First-principles data

With r2SCAN+rVV10, we obtain for P63/mmc Be(0001) on Pbcn CaNb2O6(100) a shortest interatomic distance across the interface of 2.93 Å and an interfacial dipole of 1.61 eV. Calculations on a cubic ScPd3(110)/orthorhombic PrScO3(100) stack with r2SCAN+rVV10 yield a shortest interatomic distance across the interface of 2.02 Å and an interfacial dipole of 0.696 eV. Calculations on a hexagonal PtSn(10-10)/rhombohedral AlF3(11-20) stack with r2SCAN+rVV10 yield a shortest interatomic distance across the interface of 2.78 Å and an interfacial dipole of 0.0144 eV. Calculations on a hexagonal WN(0001)/trigonal Ge2Sb2Te5(0001) stack with r2SCAN+rVV10 yield a shortest interatomic distance across the interface of 2.60 Å and an interfacial dipole of 0.626 eV. With r2SCAN+rVV10, we obtain for Fm-3m LiCl(100) on Pn-3m Cu2O(110) a shortest interatomic distance across the interface of 1.85 Å. Calculations on a body-centered cubic Nb(110)/tetragonal Ba3In2O6(001) stack with r2SCAN+rVV10 yield a shortest interatomic distance across the interface of 1.96 Å and an interfacial dipole of 2.21 eV. With r2SCAN+rVV10, we obtain for a cubic HoTe(100)/cubic KCl(100) stack, lattice match 2 a shortest interatomic distance across the interface of 2.80 Å and an interfacial dipole of 1.03 eV. With r2SCAN+rVV10, we obtain for a TiSi2(021) [Cmcm]/orthorhombic YAlO3(001) stack a shortest interatomic distance across the interface of 1.73 Å and an interfacial dipole of 1.23 eV.